## SrAs2O6 [P-31m]
PBEsol results
density: 4.894 g/cm³
mean distance to the nearest neighbour: 1.927 Å
lattice constant a: 4.902 Å
lattice constant c: 5.437 Å
mean distance from the Sr site to its 6 nearest neighbours: 2.510 Å
observed: a = 4.85, c = 5.41 Å (PbSb2O6 type)